WSSe, 2D sheet, bilayer, 180° twist, S on top of Se by HSE06@PBE → calculated smallest direct gap 1.690 eV
InS, 2D sheet, bilayer, 180° twist, S on top of In by r2SCAN → calculated smallest direct gap 1.897 eV
CdBr2, 2D sheet, parallel-stacked bilayer, Br on top of Br by LDA+SOC → calculated smallest direct gap 2.681 eV
MoSe2, 2D sheet, bilayer, 180° twist, Se on top of Se by PBE → calculated smallest direct gap 1.530 eV
HfSSe, 2D sheet, bilayer, 180° twist, S on top of S by rSCAN → calculated smallest direct gap 1.863 eV
WS2, sheet by optB88-vdW → calculated smallest direct gap 1.820 eV
Ge2Sb2S5, 2D sheet by rev-vdW-DF2 → calculated smallest direct gap 0.763 eV
TiS2, 2D sheet, bilayer, 180° twist, S on top of S by vdW-DF2 → calculated smallest direct gap 0.481 eV
SnS2, sheet, two layers, parallel, S over a deeper S by HSE06@PBE → calculated smallest direct gap 2.530 eV
GeSb2Se4, 2D sheet by LDA (remark: doubtful: the gap is so narrow that the bands may be crossed or inverted) → calculated smallest direct gap 0.369 eV
GaS, sheet, two layers, parallel, S over Ga by r2SCAN+D3(BJ) → calculated smallest direct gap 2.639 eV
BiSbTe3, sheet, two layers, turned 180°, Te over Sb by HSE06 → calculated smallest direct gap 0.818 eV
MoSTe, 2D sheet, 2L, θ = 0°, S-over-hollow registry by PBE+D3(BJ) (remark: doubtful: the gap is so narrow that the bands may be crossed or inverted) → calculated smallest direct gap 0.376 eV
InSe, sheet by PBE+D3(BJ) → calculated smallest direct gap 1.750 eV
GaSe, sheet by LDA → calculated smallest direct gap 2.291 eV
GeC, sheet, two layers, parallel, C over C by LDA (VWN) → calculated smallest direct gap 1.364 eV
ZrS2, 2D sheet by LDA+SOC → calculated smallest direct gap 1.516 eV
PtS2, 2D sheet, parallel-stacked bilayer, S on top of S by LDA → calculated smallest direct gap 1.380 eV
SnSb2Te4, 2D sheet, bilayer, parallel stacking, Te over Sb by HSE06@PBE → calculated smallest direct gap 0.641 eV
SnSe2, 2D sheet, bilayer, 180° twist, Se on top of Se by r2SCAN → calculated smallest direct gap 1.335 eV
MoSeTe, 2D sheet, bilayer, 180° twist, Te on top of Mo by PBE+SOC → calculated smallest direct gap 0.720 eV
LaLuGeI2, 2D sheet by PBE+D3(BJ) → calculated smallest direct gap 0.499 eV
InGaS2, 2D sheet, bilayer, parallel stacking, S over In by BLYP+D3 → calculated smallest direct gap 1.567 eV
ScBiSe2Te, sheet, two layers, parallel, Te over Sc by PBE+D3(BJ) → calculated smallest direct gap 0.457 eV